Computed values

An O atom (bonded to 2 In and 1 Zn; 2.01 Å from the defect) at an O vacancy holding one H (charge +1; as H on metal; the missing O was bonded to 2 In, 1 Ga and 1 Zn; nearest metals Ga at 1.8 Å, Zn at 2.0 Å, In at 2.5 Å, In at 3.1 Å and In at 3.7 Å) in low-density amorphous InGaZnO4 (5.24 g/cm³) was studied in LAK on r2SCAN geometries (remark: such values missed their lab check; a learned potential made the glass), where its ¹⁷O QCC (C_Q) equals 4.76 MHz.
Within r2SCAN on HSE06 geometries, Ga on Si's site in α-quartz SiO2 (P3221) (charge +1, spin 1, about C1 symmetry, nucleus: O with 2 Si at 1.59 to 1.64 Å, 2.56 Å from the atom with the most spin) (remark: HSE06, which gave the structure, may spread the hole too far; in a test radical the isotropic part was over 25% off the all-electron value) is found to have a ¹⁷O isotropic hyperfine coupling constant of -2.21 MHz and a uniaxial hyperfine constant b of the oxygen-17 nucleus (A∥ = a + 2b) of -4.90 MHz.
Within RPBE//rev-vdW-DF2, the reaction Hdmpd* → dmpd* + H* on Ru(0001) (Hdmpd: 2,4-dimethyl-1,3-pentadiene, dmpd: 2,4-dimethylpentadienyl) is found to have an ETS − EIS, with the adsorbed reactant as initial state of 0.53 eV and an energy of the activated complex relative to the reactant in the gas phase of 0.15 eV.
Within DFT-HSE06, the Li_i-Ga_Si complex in diamond cubic silicon (No. 227) (most stable geometry for each charge state) is found to have a ΔEf (q = 0) at a hydrostatic volume change ΔV/V0 = -1.5% of 81 meV, a ΔEf (q = 0) at a hydrostatic volume change ΔV/V0 = +1.5% of -80 meV, a formation energy relative to the unstrained crystal at -2% biaxial strain in the (001) plane, most stable orientation, defect charge 0 of 138 meV, a formation energy relative to the unstrained crystal at +2% biaxial strain in the (001) plane, most stable orientation, defect charge 0 of -132 meV, a ΔE_form (-1% strain, uniaxial stress ∥ [110], q = 0, most stable orientation) of 29 meV and a ΔE_form (+1% strain, uniaxial stress ∥ [110], q = 0, most stable orientation) of -34 meV.